{"formula": "BaNa₂HfSe₃S", "sg": "No. 8", "xc": "PBEsol", "lowest optical-branch frequency at the BZ center (negative for an imaginary mode) [cm-1]": 48.10, "average ε∞": 5.611, "directionally averaged long-wavelength refractive index": 2.369}
{"formula": "Pd₂Cu₂InSn", "sg": "No. 107", "case": "(110) biaxial strain, ε∥ = +1.6%, ε⊥ = 0", "xc": "r²SCAN", "lowest optical-branch frequency at the BZ center (negative for an imaginary mode) [cm-1]": 66.94}
{"formula": "Ta3Pt", "sg": "Pm-3n", "xc": "MACE-MPA-0 (machine-learned potential)", "lowest optical-branch frequency at the BZ center (negative for an imaginary mode) [cm-1]": 76.24}
{"formula": "half-Heusler ScPdBi", "sg": "F-43m", "xc": "PBEsol", "lowest optical-branch frequency at the BZ center (negative for an imaginary mode) [cm-1]": 151.9, "orientation-averaged phonon thermal conductivity at 300 K [W/m·K]": 9.692, "lattice thermal conductivity (κxx + κyy + κzz)/3 at 300 K with one isotope per element [W/m·K]": 9.770}
{"formula": "CaMnF₆", "sg": "No. 166", "xc": "PBEsol", "lowest optical-branch frequency at the BZ center (negative for an imaginary mode) [cm-1]": -47.71}
{"formula": "InSeS", "sg": "No. 14", "xc": "PET-MAD-S 1.6 (machine-learned potential)", "lowest optical-branch frequency at the BZ center (negative for an imaginary mode) [cm-1]": 43.88, "orientation-averaged phonon thermal conductivity at 300 K [W/m·K]": 2.171, "lattice thermal conductivity (κxx + κyy + κzz)/3 at 300 K with one isotope per element [W/m·K]": 2.181}
{"formula": "MoCo", "sg": "No. 123", "case": "+2% (001) biaxial strain", "xc": "LDA", "lowest optical-branch frequency at the BZ center (negative for an imaginary mode) [cm-1]": 176.9}
{"formula": "α′-Ag₃In", "case": "under +2.25% shear between [001] and [110]", "xc": "HSE06", "lowest optical-branch frequency at the BZ center (negative for an imaginary mode) [cm-1]": 90.22}
{"formula": "Na₂LaBiTeS₃", "sg": "No. 6", "case": "+1% axial strain in the [001] direction", "xc": "r²SCAN", "lowest optical-branch frequency at the BZ center (negative for an imaginary mode) [cm-1]": 49.67, "average ε∞": 6.720, "directionally averaged long-wavelength refractive index": 2.592}
{"formula": "trihafnium tetranitride", "sg": "No. 12", "case": "(001) biaxial strain, ε∥ = -2.25%, ε⊥ = 0", "xc": "PBEsol", "lowest optical-branch frequency at the BZ center (negative for an imaginary mode) [cm-1]": 108.4}
{"formula": "Cs₂AuI", "sg": "No. 63", "xc": "PBEsol", "lowest optical-branch frequency at the BZ center (negative for an imaginary mode) [cm-1]": 13.11}
{"formula": "SrSnSSe", "sg": "Pmm2", "xc": "PBEsol", "lowest optical-branch frequency at the BZ center (negative for an imaginary mode) [cm-1]": 36.66}